Computed values

r2SCAN+U predicts that double perovskite In2MnNiO6 has a density of 7.00 g cm⁻³ and a formation energy with respect to competing phases of 43 meV atom⁻¹.